Computed values

crystal  symmetry  case  method  density of states within about 0.2 eV of the Fermi energy [states/eV per atom]  DOS spin polarization near E_F [%]  maximum site-projected spin moment [μ_B]
tetragonal Ir8Co (1 0 0) surface  I4/mmm  4.0 Å thick film  HISS  0.525  2.17  2.436